DFT results

When Ag3BrI2 in Imm2 is calculated with HSEsol, the calculated VBM–CBM gap is 2.28 eV.